Computed values

When Mn₃B (Cmcm, #63) is calculated with DFT (r2SCAN), the maximum local magnetic moment is 2.94 Bohr magnetons, the magnetization is 0.00 T, the magnitude of the spin polarisation of the Fermi-level density of states is 0.00 % and the E(lowest non-FM order) − E(FM) is -214.9 meV per magnetic atom.